- aqueous 1:1 reaction between [Hf(OH)₆]²⁻ and neutral C₄H₆O₅ yielding [Hf(C₄H₃O₅)(OH)₃]²⁻ with loss of 3 H₂O, ligand, in any protonation state: L-malate: r2SCAN-D4/SMD//B3LYP-D4 with no outer waters (remark: not checked against measurements, and ωB97M-V/SMD's mean absolute error on binding constants is 9.3 log units) log10 of the equilibrium constant at 25 °C 24.5
- reaction [MoO(OH)₃(H₂O)] + C₂H₄O₂ ⇌ [MoO(C₂H₃O₂)(OH)₂(H₂O)₂] in aqueous solution, ligand, in any protonation state: acetate: ωB97M-V/SMD//B3LYP-D4 with 12 explicit outer waters (remark: not checked against measurements, and ωB97M-V/SMD's mean absolute error on binding constants is 2.5 log units) log10 of the equilibrium constant at 25 °C 3.7, standard Gibbs energy of reaction at 25 °C -21.1 kJ/mol